r²SCAN predicts that cesium lead uranium oxide (Cs4PbU3O12) [Im-3m] has a shortest U–O distance of 1.93 Å, a shortest Pb–O distance of 2.53 Å and a shortest Cs–O distance of 3.15 Å.